DFT results

r2SCAN+rVV10 gives monoclinic Al6Cd2Te11 [C2] a modulus of elasticity in shear of 18 GPa and a Young modulus of 46 GPa. DFT (r2SCAN) gives CrSnSbO6 [P42nm] a modulus of elasticity in shear of 110 GPa and a Young modulus of 283 GPa. r2SCAN+rVV10 gives orthorhombic WLaB4 [Cmmm] a modulus of elasticity in shear of 173 GPa and a Young modulus of 405 GPa. r2SCAN+rVV10 predicts that alpha-GeS has a modulus of elasticity in shear of 26 GPa and a Young modulus of 61 GPa. r2SCAN+rVV10 predicts that trigonal Zn3BaS4 [P3_121] has a modulus of elasticity in shear of 31 GPa and a Young modulus of 80 GPa. DFT (r2SCAN) gives SrPt4P6 [P21/c] a modulus of elasticity in shear of 68 GPa and a Young modulus of 176 GPa. r2SCAN+rVV10 gives rhombohedral Ba2Cs2Te3 [R-3m] a modulus of elasticity in shear of 10 GPa and a Young modulus of 26 GPa. r2SCAN+U predicts that triclinic MoZr2O6 [P-1] has a modulus of elasticity in shear of 107 GPa and a Young modulus of 279 GPa. DFT-PBEsol gives tetragonal Ga2BeSiN4 [I-4] a modulus of elasticity in shear of 135 GPa and a Young modulus of 333 GPa. r2SCAN+rVV10 predicts that triclinic Sn3LiNaO7 [P-1] has a modulus of elasticity in shear of 43 GPa and a Young modulus of 105 GPa. DFT (r2SCAN) predicts that tetragonal InMg2LiS4 [P4/mmm] has a modulus of elasticity in shear of 50 GPa and a Young modulus of 124 GPa. DFT (r2SCAN) gives tetragonal Zn6Pd6Rh2Te [P4mm] a modulus of elasticity in shear of 51 GPa and a Young modulus of 137 GPa. DFT (r2SCAN) predicts that monoclinic Al3BeLiSi33C36 [Cm] has a modulus of elasticity in shear of 194 GPa and a Young modulus of 449 GPa. r2SCAN+rVV10 gives rhombohedral YSiTe3 [R-3] a modulus of elasticity in shear of 15 GPa and a Young modulus of 38 GPa. DFT (r2SCAN) gives rhombohedral Pt7NiBa8Si8 [R3] a modulus of elasticity in shear of 32 GPa and a Young modulus of 84 GPa. r2SCAN+rVV10 predicts that orthorhombic MoVAgS4 [Cmcm] has a modulus of elasticity in shear of 31 GPa and a Young modulus of 82 GPa. DFT (r2SCAN) gives Hf2CN [I41/amd] a modulus of elasticity in shear of 205 GPa and a Young modulus of 487 GPa. r2SCAN+rVV10 gives monoclinic CdMg3B16 [Pm] a modulus of elasticity in shear of 121 GPa and a Young modulus of 292 GPa. DFT (r2SCAN) predicts that ZrSb2 [P4/nmm] has a modulus of elasticity in shear of 37 GPa and a Young modulus of 99 GPa. DFT (r2SCAN) gives Li11Ti5O16 [P-1] a modulus of elasticity in shear of 73 GPa and a Young modulus of 180 GPa. DFT (r2SCAN) predicts that monoclinic Nb42Hf7Ge23 [Pm] has a modulus of elasticity in shear of 90 GPa and a Young modulus of 232 GPa. DFT (r2SCAN) gives tetragonal AlCo2Ta2Sb [I-42d] a modulus of elasticity in shear of 106 GPa and a Young modulus of 261 GPa. r2SCAN+rVV10 predicts that Mg8MoCd7AlSn15As32 [P-4] has a modulus of elasticity in shear of 25 GPa and a Young modulus of 65 GPa. DFT (r2SCAN) gives rhombohedral Hf3YCaN5 [R3m] a modulus of elasticity in shear of 152 GPa and a Young modulus of 367 GPa. DFT (r2SCAN) predicts that orthorhombic Sn10In12Mg2PTe23 [Imm2] has a modulus of elasticity in shear of 18 GPa and a Young modulus of 48 GPa. DFT (r2SCAN) gives triclinic Nb7Ba9F53 [P1] a modulus of elasticity in shear of 20 GPa and a Young modulus of 52 GPa. r2SCAN+rVV10 predicts that CsRbGdLuO4 [P2/m] has a modulus of elasticity in shear of 51 GPa and a Young modulus of 130 GPa. DFT (r2SCAN) predicts that tetragonal Cd3SiO5 [P4_2/mcm] has a modulus of elasticity in shear of 35 GPa and a Young modulus of 98 GPa. r2SCAN+rVV10 predicts that orthorhombic Ti2GaCsO6 [Immm] has a modulus of elasticity in shear of 32 GPa and a Young modulus of 85 GPa. DFT (r2SCAN) gives monoclinic Zr3CsSe6 [C2/m] a modulus of elasticity in shear of 14 GPa and a Young modulus of 35 GPa. DFT-PBEsol gives tetragonal Ga2HgPt6Mg3 [I4/mmm] a modulus of elasticity in shear of 65 GPa and a Young modulus of 173 GPa. DFT (r2SCAN) predicts that orthorhombic La4As2Se3 [Immm] has a modulus of elasticity in shear of 22 GPa and a Young modulus of 57 GPa.